DFT results

Formula, Symmetry, Functional, Result
V3O3(PO4)2, P21/c, r2SCAN+U, convex hull distance ΔE_hull 39 meV/atom; mass density 3.24 g/cm^3
orthorhombic GdIrCu, "Imma, no. 74", r2SCAN, D(EF) with spin-orbit interaction 0.47 per eV per atom
orthorhombic Ba₂CmO₄, "Pbam, no. 55", r2SCAN, electron effective mass along b 2.3 m0; electron effective mass along [001] 3.8 m0; electron m* (∥ a) 6.4 m0
trigonal YbAl₂Si₂O₈, "P3̄c1, no. 165", r2SCAN, perceptual lightness L* 33; a* 0.00; CIE 1976 b* coordinate -5; CIELAB chroma C* 5